DFT results

We ran PBEsol on MnFe4Ni in Amm2, orthorhombic and found that its E_form is 0.09 eV per atom.
When W4Ge3Si5 in Amm2, orthorhombic is calculated with MS-B86bl, the E_form is -0.17 eV per atom.
We ran N12 on Ti3CuAg2S8 in R-3m, rhombohedral and found that its E_form is -0.73 eV per atom.
When Ca2CdSb2 in Cmc21, orthorhombic is calculated with r2SCAN, the E_form is -0.96 eV per atom.
When HCoO2 in R-3m, rhombohedral is calculated with TM (remark: doubtful: it includes the strain energy of another functional's geometry), the E_form is -1.14 eV per atom.
When Mo2CuAl3 in P63/mmc is calculated with PBEsol, the E_form is -0.19 eV per atom.
When TaNb7O12 in R3, rhombohedral is calculated with r2SCAN, the E_form is -2.66 eV per atom.
When CaGa3Al in I4mm, tetragonal is calculated with PBEsol, the E_form is -0.32 eV per atom.
When HRhS2 in Pmn21, orthorhombic is calculated with LDA (remark: doubtful: it includes the strain energy of another functional's geometry), the E_form is -0.50 eV per atom.
We ran PET-OMat-S (machine-learned potential) on TcP3 in Pnma, orthorhombic and found that its E_form is -0.48 eV per atom.
When YAlSi in I41md is calculated with HSE06 (remark: doubtful: it includes the strain energy of another functional's geometry), the E_form is -0.69 eV per atom.
When Ti4Ir4Si3Ge in Pm is calculated with r²SCAN+D3(BJ) (remark: doubtful: it includes the strain energy of another functional's geometry), the E_form is -1.03 eV per atom.